DFT results

Compound & Symmetry & Functional & Result \\
\hline
GaAlIr2O8 & Imm2, No. 44 & MACE-MPA-0 (machine-learned potential) & shear modulus (Hill average) 74.93 GPa; Young's modulus (Hill average) 198.2 GPa; highest zone-centre vibration of the computed cell 656.9 cm⁻¹; energy of mixing from IrGaO4 and IrAlO4 in the I41md structure 0.892 meV/atom; Poisson's ratio (Hill average) 0.323; longitudinal speed of sound in a polycrystal 5.942 km/s \\
InCdRbBr6 & P312, No. 149 & DFT-r2SCAN & shear modulus (Hill average) 5.74 GPa; Young's modulus (Hill average) 15.19 GPa; elastic constant C11 31.22 GPa; elastic constant C12 15.70 GPa; elastic constant C13 10.45 GPa; elastic constant C33 12.57 GPa \\
Pt2NiCu3 & C2/m & EAM (force field) & shear modulus (Hill average) 53.57 GPa; Young's modulus (Hill average) 145.9 GPa; Poisson's ratio (Hill average) 0.362; longitudinal speed of sound in a polycrystal 4.111 km/s; transverse speed of sound in a polycrystal 1.911 km/s; elastic Debye temperature 279.4 K \\
CdZn3Cs4As4 & I-42m, No. 121 & PET-OMAD-S (machine-learned potential) & shear modulus (Hill average) 17.19 GPa; Young's modulus (Hill average) 40.81 GPa; highest zone-centre vibration of the computed cell 193.7 cm⁻¹; energy of mixing from CsCdAs and CsZnAs in the P4/nmm structure 8.349 meV/atom; Poisson's ratio (Hill average) 0.187; longitudinal speed of sound in a polycrystal 2.830 km/s \\